First-principles data

(1 1 0) Nb2WMo surface in F-43m, 9.0 Å thick; MGGAC; computed E_g 0.00 eV
(1 0 0) titanium monotelluride surface in Pnma, 10.1 Å thick; HSE06; computed E_g 0.00 eV
(1 0 0) SrAu2Zn2 surface in I4/mmm, 4.2 Å thick; PBEsol; computed E_g 0.00 eV
LaIr2GaGe in P4/nmm, (100) surface, 6.3 Å film; HSE06; computed E_g 0.00 eV